Calculated properties

- antiparallel bilayer of CdI2-type ZnCl2 on HfS2 in AbC CbA stacking, stacking listed bottom to top, anions in uppercase, layers strained to a common in-plane lattice constant: optB86b-vdW (remark: not checked against measurements) energy difference relative to the AbC AcB stacking configuration 59.32 meV per unit cell, interlayer separation measured between the facing planes of atoms 3.558 Å, potential step ΔV (upper minus lower vacuum) 100.2 mV
- clean (110) surface of InAs, W atom (in F5W; bonded to 5 F, and to As of the surface) of the adsorbed product of the step WF6 → WF5* + F*, coverage 0.64 × 10¹⁴ cm⁻²: PBEsol ΔSCF on r2SCAN+rVV10 geometries (remark: its lab check passed, but had no case like this; its calibration, in a metal, may not carry over; the product may have lower forms; less sure, as electrons probably drifted into a level that the hole pulls down; less sure for a transition metal in a compound) W 4f7/2 core ionization energy (relative to the vacuum level of the surface with no adsorbate, calibrated using one experimental peak) 39.58 eV
- w-AlN, B-Y pair (B_Al–Y_Al), charge +1, spin 1/2, about Cs symmetry, nucleus: B with 3 N at 1.46 to 1.53 Å, part of the defect, 2.82 Å from the atom with the most spin: HSE06 (remark: in a test radical the isotropic part was over 25% off the all-electron value) smallest-magnitude principal value of the ¹¹B hyperfine tensor 0.44 MHz, middle ¹¹B hyperfine tensor eigenvalue (ordered by magnitude) 0.48 MHz, ¹¹B hyperfine tensor eigenvalue of largest magnitude 2.37 MHz, core contribution to A_iso(¹¹B) 0.79 MHz
- cubic AlOs (space group Pm-3m, #221), freestanding 1.95 nm (100) film, atomic layers: 13, termination: Al on both faces: PBEsol on rescaled r2SCAN geometries (remark: this method missed its lab check on elements' work functions) work function 3.13 eV
- hydroxylated (1-102) surface of α-Al2O3 with OH coverages of 4.1 nm⁻² (terminal) and 4.1 nm⁻² (bridging), surface O atom (bonded to 2 Al, and to C of the adsorbate; 1.3 Å below the adsorbate-free surface's top heavy atom) beside intact adsorbed acetic acid, coverage 0.82 × 10¹⁴ cm⁻²: HSE06 ΔSCF on r2SCAN+rVV10 geometries (remark: a bond of the surface opens) O 1s core ionization energy (relative to the vacuum level of the surface with no adsorbate, calibrated using one experimental peak) 536.72 eV, O 1s binding energy shift relative to the substrate peak 0.96 eV
- one additional O atom incorporated in an amorphous Ti60Ni40 matrix, single model cell, deepest site, distances to Ti of 2.05, 2.07, 2.08, 2.08, 2.20, 2.22 Å: r²SCAN (remark: a learned potential made the glass) O vibrational frequency (frozen host, lowest of three modes) 327 cm-1, median of the three oxygen vibration frequencies in the frozen-host approximation 452 cm-1, highest of the three normal-mode frequencies of oxygen in a rigid host 474 cm-1
- the reaction Cu(CH3CH(CH2)CH3)* → Cu* + CH3CH(CH2)CH3* on Al/Cu-terminated θ-CuAl2(101): optB88-vdW//rev-vdW-DF2 (remark: the same calculation in rev-vdW-DF2 missed its lab check; a bond is so stretched that an adsorbate may be little more than its pieces; the surface itself rearranges; only an estimate, as no saddle converged; the top lies below the separated reactants or products) activation barrier relative to the adsorbed reactant -0.08 eV
- short-circuited VN(111)/Ga0.67Sc0.33N(0001)/VN(111) capacitor with a wurtzite film and N-terminated electrodes, single-domain film 8 cation planes thick, atomically sharp contacts, less abundant cation ordered in zigzag chains, rock-salt VN strained to match the film, interface at the head of the polarization vector: r2SCAN+rVV10 (remark: not checked against measurements; an electrode reconstructed) areal density of Ga(film)–V(electrode) contacts 3.5 per nm², minimum distance between Ga in the film and V in the electrode 3.03 Å, avg. contact length, film Ga to electrode V 3.03 Å, areal density of Sc(film)–V(electrode) contacts 10.6 per nm², minimum distance between Sc in the film and V in the electrode 3.25 Å, avg. contact length, film Sc to electrode V 3.26 Å